{"compound": "Si(100)-2×1 fully covered by Br-Si-Si-Br dimers", "system": "one impact of a neutral 25 eV Ar atom, incident along the normal, aimed at a point 0.1 Å from the highest Si atom, on a line that passes 0.77 Å from Br 2.1 Å above the top and 0.10 Å from Si at the top, slab at 0 K, at the moment of the greatest force on the projectile", "method": "RPBE on r2SCAN geometries", "remark": "not checked against measurements; one trajectory, not a mean", "PE vs. resting slab + distant projectile [eV]": 14.67}